DFT results

Nb3Mo2Ru [Cmmm]
functional: HSE06 hybrid DFT
electronic density of states near the Fermi level (within about 0.4 eV): 0.432 states/eV per atom

TlYbSe2 [P6_3/mmc]
functional: PBE0
remark: 4f levels left out
theoretical Eg (direct): 3.373 eV

Ag4PtCu3 [C2/m]
functional: r2SCAN meta-GGA
lattice parameter a: 9.379 Å
length of lattice vector b: 5.597 Å
lattice parameter c: 5.544 Å
mass density: 11.31 g/cc
nearest-neighbor distance averaged over all atoms: 2.731 Å
angle between the a and c axes of the conventional cell: 124.4 deg

Rb2LaSbTe3S [Pm]
functional: HSE06 hybrid DFT
remark: doubtful
me*: 0.31 m₀